DFT results

Compound; System; Method; Remark; ²⁷Al principal hyperfine constant A_ii (smallest in magnitude) [MHz]; Principal ²⁷Al hyperfine coupling of second-largest magnitude [MHz]; Principal ²⁷Al hyperfine coupling of largest magnitude [MHz]
corundum (aluminium oxide); complex formed by substitutional lanthanum on the aluminum site and a native oxygen interstitial, charge -1, spin 1/2, about C1 symmetry, nucleus: Al with 6 O at 1.82 to 2.18 Å, 1.85 Å from the atom with the most spin; HSE06; "this charge is never the stable one; the isotropic part lacks core polarization"; -10.3; -12.5; -13.1
wurtzite aluminium nitride; complex formed by substitutional calcium on the aluminum site and substitutional titanium on the aluminum site, charge +1, spin 1/2, about C1 symmetry, nucleus: Al with 4 N at 1.85 to 1.90 Å, 1.9 Å from the atom with the most spin, the lower in isotropic coupling's size of 2 such; HSE06; the isotropic part lacks core polarization; -25.6; -27.6; -28.4